Relaxed structures from a DFT study of the gas-phase ligand exchange InCl3 + SiH2I2 → InCl2I + SiH2ClI

They can include metastable forms and fragments. Learned potentials proposed many of the starting structures.

The products' complex (3 Cl, 2 H, 2 I, 1 In and 1 Si atoms, singlet), relaxed in ωB97X-D3(BJ):
9
pbc="F F F"
In 0.808 1.564 -0.99
Cl -2.292 -0.335 0.594
Cl -1.12 1.868 -2.23
Cl 2.794 1.735 -2.17
I 0.869 -1.354 -0.893
Si -0.716 -1.539 0.974
H -0.001 -1.129 2.19
H -1.126 -2.954 0.972
I 0.783 2.143 1.553

The reactants' complex (3 Cl, 2 H, 2 I, 1 In and 1 Si atoms, singlet), relaxed in ωB97X-D3(BJ):
9
pbc="F F F"
In 0.161 -1.13 -1.639
Cl -1.416 -2.5 -0.651
Cl -0.596 1.026 -2.077
Cl 1.788 -2.035 -2.993
I -0.083 1.251 3.724
Si -0.189 1.061 1.336
H 0.042 2.37 0.71
H -1.404 0.349 0.917
I 1.697 -0.393 0.674
